Calculated properties

BaLaAuSe2S (Cmcm, #63) was studied in r²SCAN+rVV10, where its DOS effective mass m_d* of the conduction band equals 0.95 m_e, its conduction-band effective DOS at 300 K equals 2.3e+19 per cm³, its energy offset of the second conduction band from the first equals 0.09 eV, its hole effective mass m_p* equals 0.66 m_e, its hole density-of-states effective mass equals 0.72 m_e and its valence band effective density of states N_v at 300 K equals 1.5e+19 per cm³.
potassium hexafluorotantalate(V) (Fm-3m, #225) was studied in r2SCAN, where its DOS effective mass m_d* of the conduction band equals 34 m_e, its conduction-band effective DOS at 300 K equals 4.9e+21 per cm³, its energy offset of the second conduction band from the first equals 0.00 eV, its hole effective mass m_p* equals 28 m_e, its hole density-of-states effective mass equals 43 m_e and its valence band effective density of states N_v at 300 K equals 7.2e+21 per cm³.
Within r2SCAN, sodium orthogermanate (P-1, #2) is found to have a DOS effective mass m_d* of the conduction band of 0.43 m_e, a conduction-band effective DOS at 300 K of 7e+18 per cm³, an energy offset of the second conduction band from the first of 2.16 eV, a hole effective mass m_p* of 17 m_e, a hole density-of-states effective mass of 20 m_e and a valence band effective density of states N_v at 300 K of 2.2e+21 per cm³.
Within r²SCAN+rVV10, RaPbSe2 (Pmm2) is found to have a DOS effective mass m_d* of the conduction band of 0.43 m_e, a conduction-band effective DOS at 300 K of 7.1e+18 per cm³, an energy offset of the second conduction band from the first of 0.49 eV, a hole effective mass m_p* of 0.51 m_e, a hole density-of-states effective mass of 1.1 m_e and a valence band effective density of states N_v at 300 K of 2.7e+19 per cm³.
CsAgYBr5 (C2/c, #15) was studied in r²SCAN+rVV10, where its DOS effective mass m_d* of the conduction band equals 0.64 m_e, its conduction-band effective DOS at 300 K equals 1.3e+19 per cm³, its energy offset of the second conduction band from the first equals 0.44 eV, its hole effective mass m_p* equals 1.6 m_e, its hole density-of-states effective mass equals 1.5 m_e and its valence band effective density of states N_v at 300 K equals 4.5e+19 per cm³.
Ba2FeS3 (Pnma, #62) was studied in r²SCAN+rVV10, where its DOS effective mass m_d* of the conduction band equals 13 m_e, its conduction-band effective DOS at 300 K equals 1.1e+21 per cm³, its splitting between the lowest CB and the next like-spin CB equals 0.00 eV, its hole effective mass m_p* equals 4.4 m_e, its hole density-of-states effective mass equals 3.6 m_e and its valence band effective density of states N_v at 300 K equals 1.7e+20 per cm³.
Within r²SCAN+U+rVV10, bismuth manganese oxynitrate (P312, #149) is found to have a DOS effective mass m_d* of the conduction band of 5.8 m_e, a conduction-band effective DOS at 300 K of 3.5e+20 per cm³, a splitting between the lowest CB and the next like-spin CB of 0.00 eV, a hole effective mass m_p* of 1.2 m_e, a hole density-of-states effective mass of 1.1 m_e and a valence band effective density of states N_v at 300 K of 2.7e+19 per cm³.
Ba3YRu2O9 (P6_3/mmc, #194) was studied in r2SCAN, where its DOS effective mass m_d* of the conduction band equals 14 m_e, its conduction-band effective DOS at 300 K equals 1.4e+21 per cm³, its splitting between the lowest CB and the next like-spin CB equals 0.00 eV, its hole effective mass m_p* equals 4.5 m_e, its hole density-of-states effective mass equals 6.1 m_e and its valence band effective density of states N_v at 300 K equals 3.8e+20 per cm³.
TlVSbCl6 (P312) was studied in r²SCAN+U+rVV10, where its DOS effective mass m_d* of the conduction band equals 2.5 m_e, its conduction-band effective DOS at 300 K equals 9.9e+19 per cm³, its splitting between the lowest CB and the next like-spin CB equals 0.00 eV, its hole effective mass m_p* equals 18 m_e, its hole density-of-states effective mass equals 12 m_e and its valence band effective density of states N_v at 300 K equals 1.1e+21 per cm³.
Within r2SCAN, Al2O3 (Pnnm) is found to have a DOS effective mass m_d* of the conduction band of 0.46 m_e, a conduction-band effective DOS at 300 K of 7.8e+18 per cm³, an energy offset of the second conduction band from the first of 1.49 eV, a hole effective mass m_p* of 2.4 m_e, a hole density-of-states effective mass of 9.9 m_e and a valence band effective density of states N_v at 300 K of 7.8e+20 per cm³.
Ag2Sc2USe6 (C2/m, #12) was studied in r²SCAN+rVV10, where its DOS effective mass m_d* of the conduction band equals 4.9 m_e, its conduction-band effective DOS at 300 K equals 2.7e+20 per cm³, its splitting between the lowest CB and the next like-spin CB equals 0.16 eV, its hole effective mass m_p* equals 5.4 m_e, its hole density-of-states effective mass equals 4.1 m_e and its valence band effective density of states N_v at 300 K equals 2.1e+20 per cm³.
Within r²SCAN+U+rVV10, Cd3CoCl8 (R-3m) is found to have a DOS effective mass m_d* of the conduction band of 13 m_e, a conduction-band effective DOS at 300 K of 1.1e+21 per cm³, a splitting between the lowest CB and the next like-spin CB of 0.58 eV, a hole effective mass m_p* of 3.2 m_e, a hole density-of-states effective mass of 4.2 m_e and a valence band effective density of states N_v at 300 K of 2.2e+20 per cm³.
Within r²SCAN+U, Li4V2OF7 (Cm, #8) is found to have a DOS effective mass m_d* of the conduction band of 29 m_e, a conduction-band effective DOS at 300 K of 4e+21 per cm³, a splitting between the lowest CB and the next like-spin CB of 2.29 eV, a hole density-of-states effective mass of 23 m_e, a valence band effective density of states N_v at 300 K of 2.8e+21 per cm³ and an energy separation to the next valence band of the same spin of 0.51 eV.
Within r2SCAN, NaH5P2O6 (Cc, #9) is found to have a DOS effective mass m_d* of the conduction band of 1.7 m_e, a conduction-band effective DOS at 300 K of 5.4e+19 per cm³, an energy offset of the second conduction band from the first of 0.02 eV, a hole effective mass m_p* of 4.2 m_e, a hole density-of-states effective mass of 3.5 m_e and a valence band effective density of states N_v at 300 K of 1.7e+20 per cm³.
GdBiO2Br2 (P4mm, #99) was studied in r²SCAN+rVV10, where its DOS effective mass m_d* of the conduction band equals 0.30 m_e, its conduction-band effective DOS at 300 K equals 4.2e+18 per cm³, its splitting between the lowest CB and the next like-spin CB equals 1.01 eV, its hole effective mass m_p* equals 1.7 m_e, its hole density-of-states effective mass equals 5.5 m_e and its valence band effective density of states N_v at 300 K equals 3.2e+20 per cm³.
Within r²SCAN+rVV10, K2AgRhCl6 (P-3m1, #164) is found to have a DOS effective mass m_d* of the conduction band of 3.4 m_e, a conduction-band effective DOS at 300 K of 1.6e+20 per cm³, an energy offset of the second conduction band from the first of 0.38 eV, a hole effective mass m_p* of 3.0 m_e, a hole density-of-states effective mass of 5.7 m_e and a valence band effective density of states N_v at 300 K of 3.4e+20 per cm³.
fluor-topaz (Al2SiO4F2) was studied in r2SCAN, where its DOS effective mass m_d* of the conduction band equals 0.46 m_e, its conduction-band effective DOS at 300 K equals 7.8e+18 per cm³, its energy offset of the second conduction band from the first equals 1.85 eV, its hole effective mass m_p* equals 2.9 m_e, its hole density-of-states effective mass equals 3.3 m_e and its valence band effective density of states N_v at 300 K equals 1.5e+20 per cm³.
PbWO3(SeO3) (P-1, #2) was studied in r2SCAN, where its DOS effective mass m_d* of the conduction band equals 3.3 m_e, its conduction-band effective DOS at 300 K equals 1.5e+20 per cm³, its energy offset of the second conduction band from the first equals 0.00 eV, its hole effective mass m_p* equals 2.4 m_e, its hole density-of-states effective mass equals 3.1 m_e and its valence band effective density of states N_v at 300 K equals 1.3e+20 per cm³.
Rb2MnHf2Se6 (C2/m, #12) was studied in r²SCAN+rVV10, where its DOS effective mass m_d* of the conduction band equals 1.8 m_e, its conduction-band effective DOS at 300 K equals 6.2e+19 per cm³, its splitting between the lowest CB and the next like-spin CB equals 0.02 eV, its hole effective mass m_p* equals 2.6 m_e, its hole density-of-states effective mass equals 4.4 m_e and its valence band effective density of states N_v at 300 K equals 2.3e+20 per cm³.
Tl4Ta2Se11 (P-1, #2) was studied in r²SCAN+rVV10, where its DOS effective mass m_d* of the conduction band equals 4.2 m_e, its conduction-band effective DOS at 300 K equals 2.2e+20 per cm³, its energy offset of the second conduction band from the first equals 0.00 eV, its hole effective mass m_p* equals 2.0 m_e, its hole density-of-states effective mass equals 2.9 m_e and its valence band effective density of states N_v at 300 K equals 1.3e+20 per cm³.
Ba4OSe3 (Pmm2) was studied in r²SCAN+rVV10, where its DOS effective mass m_d* of the conduction band equals 0.54 m_e, its conduction-band effective DOS at 300 K equals 9.9e+18 per cm³, its energy offset of the second conduction band from the first equals 0.89 eV, its hole effective mass m_p* equals 1.2 m_e, its hole density-of-states effective mass equals 1.6 m_e and its valence band effective density of states N_v at 300 K equals 5e+19 per cm³.
Li4Y3PuSe8 (R-3m, #166) was studied in r2SCAN, where its DOS effective mass m_d* of the conduction band equals 8.4 m_e, its conduction-band effective DOS at 300 K equals 6.1e+20 per cm³, its splitting between the lowest CB and the next like-spin CB equals 0.05 eV, its hole effective mass m_p* equals 7.7 m_e, its hole density-of-states effective mass equals 4.9 m_e and its valence band effective density of states N_v at 300 K equals 2.8e+20 per cm³.
Within r²SCAN+rVV10, Ba3Te2S (P-3m1, #164) is found to have a DOS effective mass m_d* of the conduction band of 1.0 m_e, a conduction-band effective DOS at 300 K of 2.6e+19 per cm³, an energy offset of the second conduction band from the first of 1.26 eV, a hole effective mass m_p* of 0.78 m_e, a hole density-of-states effective mass of 1.3 m_e and a valence band effective density of states N_v at 300 K of 3.8e+19 per cm³.
AgGe2AsSe6 (C2/c, #15) was studied in r²SCAN+rVV10, where its DOS effective mass m_d* of the conduction band equals 1.1 m_e, its conduction-band effective DOS at 300 K equals 3e+19 per cm³, its energy offset of the second conduction band from the first equals 0.10 eV, its hole effective mass m_p* equals 0.88 m_e, its hole density-of-states effective mass equals 2.3 m_e and its valence band effective density of states N_v at 300 K equals 8.9e+19 per cm³.